Calculations on ZrO$_2$:(Y,Nb) in the polar Pca2₁ phase, on 3.12% and 3.12% of cation sites respectively (cell and ions relaxed to zero stress, single Zr$_{30}$YNbO$_{64}$ SQS cell) with DFT-HSE06 (remark: not checked against measurements) yield a tr(ε$_∞$)/3 of 4.70.

Calculations on HfO$_2$ in the tetragonal P42/nmc phase with 6.25% yttrium and 6.25% tantalum substitution on the cation sublattice (in-plane lattice fixed to the polar phase's (001) plane at 0% biaxial strain, most stable orientation of this phase, one Hf$_{28}$Y$_2$Ta$_2$O$_{64}$ special quasirandom structure) with DFT-PBEsol (remark: not checked against measurements; the tetragonal cell is distorted, and is tetragonal only on average) yield a tr(ε$_∞$)/3 of 5.13.

With r²SCAN+rVV10, we obtain for P42/nmc HfO$_2$ containing 6.25 cation% La, 6.25 cation% Al and compensating vacancies on 3.12% of O sites (cell and ions relaxed to zero stress, single Hf$_{28}$La$_2$Al$_2$O$_{62}$ SQS cell) (remark: not checked against measurements; the tetragonal cell is distorted, and is tetragonal only on average) a tr(ε$_∞$)/3 of 4.64.

With DFT-PBEsol, we obtain for t-phase HfO$_2$ (P42/nmc) with 9.38% Ca (cation-site basis) and 4.69% compensating O vacancies (O-site basis) (cell and ions relaxed to zero stress, single Hf$_{29}$Ca$_3$O$_{61}$ SQS cell) (remark: not checked against measurements; the tetragonal cell is distorted, and is tetragonal only on average; the cell is held, and may deform if free; nearer to cubic than to tetragonal) a tr(ε$_∞$)/3 of 4.95.

With DFT-r2SCAN, we obtain for polar orthorhombic (Pca2_1) Hf$_{0.5}$Zr$_{0.5}$O$_2$, La on 6.25% of cation sites, Al on 6.25% of cation sites, compensating O vacancies on 3.12% of O sites (cell and ions relaxed to zero stress, single Hf$_{14}$Zr$_{14}$La$_2$Al$_2$O$_{62}$ SQS cell) (remark: not checked against measurements; the polar phase is strongly distorted) a tr(ε$_∞$)/3 of 4.70.

Calculations on polar orthorhombic (Pca21) ZrO2 with La on 6.25% of the cation sites, Gd on 6.25% of the cation sites and compensating vacancies on 3.12% of the O sites (stress-free, one quasi-random Zr28La2Gd2O62 cell) with DFT-HSE06 (remark: not checked against measurements; the polar phase is strongly distorted) yield a tr(ε$_∞$)/3 of 4.56.

With DFT (LDA), we obtain for t-phase Hf$_{0.5}$Zr$_{0.5}$O$_2$ (P42/nmc) with 12.5% Y (cation-site basis) and 3.12% compensating O vacancies (O-site basis) (in-plane lattice fixed to the polar phase's (001) plane at +2% biaxial strain, most stable orientation of this phase, one Hf$_{14}$Zr$_{14}$Y$_4$O$_{62}$ special quasirandom structure) (remark: not checked against measurements; the tetragonal cell is distorted, and is tetragonal only on average) a tr(ε$_∞$)/3 of 5.13.

With DFT-HSE06, we obtain for vacancy-compensated Sb-doped Pca2₁ ZrO$_2$, Sb on 18.8% of cation sites and vacancies on 4.69% of O sites (cell and ions relaxed to zero stress, single Zr$_{26}$Sb$_6$O$_{61}$ SQS cell) (remark: not checked against measurements) a tr(ε$_∞$)/3 of 4.88.

With DFT-HSE06, we obtain for polar orthorhombic (Pca21) ZrO2 with La on 6.25% of the cation sites and Nb on 6.25% of the cation sites (stress-free, one quasi-random Zr28La2Nb2O64 cell) (remark: not checked against measurements) a tr(ε$_∞$)/3 of 4.72.

With DFT (LDA), we obtain for Si-doped tetragonal ZrO$_2$ (P42/nmc) with 6.25% of the cation sites substituted (in-plane lattice fixed to the polar phase's (001) plane at -1% biaxial strain, most stable orientation of this phase, one Zr$_{30}$Si$_2$O$_{64}$ special quasirandom structure) (remark: not checked against measurements) a tr(ε$_∞$)/3 of 5.41.

Calculations on vacancy-compensated Sr-doped Hf$_{0.5}$Zr$_{0.5}$O$_2$ (monoclinic, P21/c) with 3.12% Sr on cation sites and 1.56% vacancies on O sites (cell and ions relaxed to zero stress, single Zr$_{16}$Hf$_{15}$SrO$_{63}$ SQS cell) with r²SCAN+rVV10 (remark: not checked against measurements) yield a tr(ε$_∞$)/3 of 4.69.

With DFT-r2SCAN, we obtain for Ti-doped tetragonal Hf$_{0.5}$Zr$_{0.5}$O$_2$ (P42/nmc) with 6.25% of the cation sites substituted (in-plane lattice fixed to the polar phase's (001) plane at -3% biaxial strain, most stable orientation of this phase, one Hf$_{15}$Zr$_{15}$Ti$_2$O$_{64}$ special quasirandom structure) (remark: not checked against measurements; the tetragonal cell is distorted, and is tetragonal only on average) a tr(ε$_∞$)/3 of 4.92.

With r²SCAN+rVV10, we obtain for vacancy-compensated Cd-doped Hf$_{0.5}$Zr$_{0.5}$O$_2$ (monoclinic, P21/c) with 6.25% Cd on cation sites and 3.12% vacancies on O sites (cell and ions relaxed to zero stress, single Hf$_{15}$Zr$_{15}$Cd$_2$O$_{62}$ SQS cell) (remark: not checked against measurements) a tr(ε$_∞$)/3 of 4.67.

With DFT-PBEsol, we obtain for polar orthorhombic (Pca21) ZrO2 with Co on 3.12% of the cation sites and compensating vacancies on 1.56% of the O sites (stress-free, one quasi-random Zr31CoO63 cell) (remark: not checked against measurements) a tr(ε$_∞$)/3 of 5.53.

Calculations on vacancy-compensated Be-doped HfO$_2$ (monoclinic, P21/c) with 9.38% Be on cation sites and 4.69% vacancies on O sites (cell and ions relaxed to zero stress, single Hf$_{29}$Be$_3$O$_{61}$ SQS cell) with DFT-HSE06 (remark: not checked against measurements) yield a tr(ε$_∞$)/3 of 4.04.

With DFT-PBEsol, we obtain for nitrogen-doped t-Hf$_{0.5}$Zr$_{0.5}$O$_2$ (P42/nmc), anion-site dopant fraction 6.25%, compensating oxygen-vacancy fraction 3.12% of O sites (cell and ions relaxed to zero stress, single Hf$_{16}$Zr$_{16}$O$_{58}$N$_4$ SQS cell) (remark: not checked against measurements; the tetragonal cell is distorted, and is tetragonal only on average; the cell is held, and may deform if free) a tr(ε$_∞$)/3 of 5.59.

With DFT (LDA), we obtain for tetragonal (P42/nmc) ZrO2 with Al on 6.25% of the cation sites, Ga on 6.25% of the cation sites and compensating vacancies on 3.12% of the O sites (stress-free, one quasi-random Zr28Al2Ga2O62 cell) (remark: not checked against measurements; the tetragonal cell is distorted, and is tetragonal only on average) a tr(ε$_∞$)/3 of 5.29.

With DFT-PBEsol, we obtain for t-phase ZrO$_2$ (P42/nmc) with 3.12% Zn (cation-site basis) and 1.56% compensating O vacancies (O-site basis) (cell and ions relaxed to zero stress, single Zr$_{31}$ZnO$_{63}$ SQS cell) (remark: not checked against measurements) a tr(ε$_∞$)/3 of 5.53.

With DFT-r2SCAN, we obtain for lanthanum and vanadium co-doped ZrO$_2$, monoclinic P21/c polymorph, 6.25% and 6.25% of cation sites respectively (cell and ions relaxed to zero stress, single Zr$_{28}$La$_2$V$_2$O$_{64}$ SQS cell) (remark: not checked against measurements) a tr(ε$_∞$)/3 of 4.97.

Calculations on t-phase Hf$_{0.5}$Zr$_{0.5}$O$_2$ (P42/nmc) with 12.5% Cr (cation-site basis) and 3.12% compensating O vacancies (O-site basis) (cell and ions relaxed to zero stress, single Hf$_{14}$Zr$_{14}$Cr$_4$O$_{62}$ SQS cell) with r²SCAN+rVV10 (remark: not checked against measurements; the tetragonal cell is distorted, and is tetragonal only on average) yield a tr(ε$_∞$)/3 of 5.01.

Calculations on HfO$_2$:(Sc,Ta) in the polar Pca2₁ phase, on 3.12% and 3.12% of cation sites respectively (cell and ions relaxed to zero stress, single Hf$_{30}$ScTaO$_{64}$ SQS cell) with DFT-PBEsol (remark: not checked against measurements) yield a tr(ε$_∞$)/3 of 5.18.

Calculations on t-phase ZrO$_2$ (P42/nmc) with 6.25% Al (cation-site basis) and 1.56% compensating O vacancies (O-site basis) (in-plane lattice fixed to the polar phase's (001) plane at 0% biaxial strain, most stable orientation of this phase, one Zr$_{30}$Al$_2$O$_{63}$ special quasirandom structure) with DFT (LDA) (remark: not checked against measurements) yield a tr(ε$_∞$)/3 of 5.39.

Calculations on HfO$_2$ in the tetragonal P42/nmc phase with 3.12% calcium and 6.25% niobium substitution on the cation sublattice (cell and ions relaxed to zero stress, single Hf$_{29}$Nb$_2$CaO$_{64}$ SQS cell) with r²SCAN+rVV10 (remark: not checked against measurements; the tetragonal cell is distorted, and is tetragonal only on average) yield a tr(ε$_∞$)/3 of 4.84.

Calculations on Si-doped tetragonal Hf$_{0.5}$Zr$_{0.5}$O$_2$ (P42/nmc) with 6.25% of the cation sites substituted (in-plane lattice fixed to the polar phase's (001) plane at -2% biaxial strain, most stable orientation of this phase, one Hf$_{15}$Zr$_{15}$Si$_2$O$_{64}$ special quasirandom structure) with DFT-PBEsol (remark: not checked against measurements; the tetragonal cell is distorted, and is tetragonal only on average) yield a tr(ε$_∞$)/3 of 5.17.

Calculations on Ce-doped tetragonal ZrO$_2$ (P42/nmc) with 12.5% of the cation sites substituted (in-plane lattice fixed to the polar phase's (001) plane at +2% biaxial strain, most stable orientation of this phase, one Zr$_{28}$Ce$_4$O$_{64}$ special quasirandom structure) with DFT (LDA) (remark: not checked against measurements; the tetragonal cell is distorted, and is tetragonal only on average) yield a tr(ε$_∞$)/3 of 5.53.

With DFT-HSE06, we obtain for tetragonal (P42/nmc) Hf0.5Zr0.5O2 with Ca on 9.38% of the cation sites and compensating vacancies on 4.69% of the O sites (stress-free, one quasi-random Zr15Hf14Ca3O61 cell) (remark: not checked against measurements; the tetragonal cell is distorted, and is tetragonal only on average; nearer to cubic than to tetragonal) a tr(ε$_∞$)/3 of 4.40.

With r²SCAN+rVV10, we obtain for tetragonal (P42/nmc) Hf0.5Zr0.5O2 with Ca on 6.25% of the cation sites and W on 6.25% of the cation sites (stress-free, one quasi-random Hf14Zr14Ca2W2O64 cell) (remark: not checked against measurements; the tetragonal cell is distorted, and is tetragonal only on average) a tr(ε$_∞$)/3 of 4.91.

With DFT-r2SCAN, we obtain for La-doped m-ZrO$_2$ (P21/c, 12.5% cation substitution, 3.12% of O sites vacant for charge compensation, dopants filling successive cation planes normal to the polar-phase c axis) (Zr$_{28}$La$_4$O$_{62}$ supercell, zero stress) (remark: not checked against measurements) a tr(ε$_∞$)/3 of 4.77.

Calculations on monoclinic Hf$_{0.5}$Zr$_{0.5}$O$_2$ of space group P21/c doped with La (6.25% of cation sites) and Ti (3.12% of cation sites), compensated by vacancies on 1.56% of O sites (cell and ions relaxed to zero stress, single Zr$_{15}$Hf$_{14}$La$_2$TiO$_{63}$ SQS cell) with DFT-r2SCAN (remark: not checked against measurements) yield a tr(ε$_∞$)/3 of 4.71.

With DFT (LDA), we obtain for vacancy-compensated In-doped HfO$_2$ (monoclinic, P21/c) with 12.5% In on cation sites and 3.12% vacancies on O sites (cell and ions relaxed to zero stress, single Hf$_{28}$In$_4$O$_{62}$ SQS cell) (remark: not checked against measurements) a tr(ε$_∞$)/3 of 4.88.

With DFT-HSE06, we obtain for monoclinic (P21/c) ZrO2 with Gd on 3.12% of the cation sites and F on 1.56% of the anion sites (stress-free, one quasi-random Zr31GdO63F cell) (remark: not checked against measurements) a tr(ε$_∞$)/3 of 4.47.

Calculations on t-phase ZrO$_2$ (P42/nmc) with 6.25% Mg (cation-site basis) and 3.12% compensating O vacancies (O-site basis) (in-plane lattice fixed to the polar phase's (001) plane at 0% biaxial strain, most stable orientation of this phase, one Zr$_{30}$Mg$_2$O$_{62}$ special quasirandom structure) with DFT-PBEsol (remark: not checked against measurements; the tetragonal cell is distorted, and is tetragonal only on average) yield a tr(ε$_∞$)/3 of 5.36.